Computed values

formula & space group & case & functional & result \\
\hline
Mg2In7 & P-31m & (2-1-12) surface & DFT (r2SCAN) & surface energy 0.44 J/m² \\
Ga4Sb3As & I-42m & (102) surface & r2SCAN+rVV10 & ionization potential 4.81 eV \\
As1 Cu5 & No. 65 & - & r2SCAN+rVV10, from the optical spectrum & plasma energy of the free electrons 6.86 eV \\
CaSb2 & C2/m & - & r2SCAN+rVV10, from the optical spectrum & plasma energy of the free electrons 4.45 eV \\
Be1 Cd1 Te2 & No. 33 & - & r2SCAN+rVV10 & lattice thermal conductivity along a at 300 K by the Boltzmann equation in r2SCAN 5.30 W/(m K); lattice thermal conductivity along b at 300 K by the Boltzmann equation in r2SCAN 6.11 W/(m K); lattice thermal conductivity along c at 300 K by the Boltzmann equation in r2SCAN 5.98 W/(m K); free path beyond which half of the heat is carried at 300 K by the Boltzmann equation in r2SCAN 252.5 nm; mean lattice thermal conductivity with one isotope of each element at 300 K by the Boltzmann equation in r2SCAN 5.93 W/(m K); share of the heat-carrying phonons' scattering that is by four-phonon collisions at 300 K by the Boltzmann equation in r2SCAN 11.4 % \\
Ge1 P4 Si1 Zn2 & No. 82 & - & DFT (r2SCAN) & volume 19.4 Å³ per atom \\
Au1 Bi4 Gd2 & No. 115 & - & r2SCAN+rVV10 & density 11.15 g/cm³; energy above competing phases 45 meV/atom; cohesive energy 3.84 eV/atom; states at Fermi level 0.41 per eV per atom \\
Ag3 La1 S3 & No. 148 & - & DFT (r2SCAN) & shear modulus 22 GPa; Young's modulus 58 GPa \\
RbYO2 & R-3m & (10-14) surface & DFT (r2SCAN) & ionization potential 3.75 eV \\
Mg2 P2 Zn1 & No. 156 & - & r2SCAN+rVV10 & calculated least direct gap 1.89 eV \\
Cd1 Cu1 Pd2 & No. 123 & - & DFT (r2SCAN) & formation energy -0.31 eV per atom \\
Cr1 In3 O6 & No. 148 & - & r2SCAN+U & shear modulus 72 GPa; Young's modulus 191 GPa \\
Li5NbO5 & C2/m & element: Li & r2SCAN, harmonic & lowest optical phonon at Γ (negative if imaginary) by r2SCAN 13 cm⁻¹; highest phonon at Γ without the LO shift by r2SCAN 737 cm⁻¹; lowest phonon among the waves that double the cell (negative if imaginary) by r2SCAN -19 cm⁻¹; most imaginary phonon (negative, or 0 if there is none) by r2SCAN -19 cm⁻¹; top of the phonon spectrum by r2SCAN 852 cm⁻¹ \\
Ag1 O8 Ta3 & No. 72 & - & hybrid DFT (HSE06) & calculated least direct gap 3.80 eV; calculated band gap with spin-orbit coupling 3.75 eV; density 9.74 g/cm³; energy above competing phases 21 meV/atom \\
Cr1 Ir1 O4 & No. 65 & wavelength: 633, thickness: 10 & r2SCAN, from the optical spectrum & plasma energy of the free electrons 2.41 eV \\
B1 Br1 O3 Pb2 & No. 150 & gap: own, wavelength: 589, thickness: 500 & r2SCAN with independent particles and r2SCAN's gap, at 589 nm & refractive index at 589 nm, if that lies below the direct gap 2.15; birefringence at 589 nm, if that lies below the direct gap 0.029 \\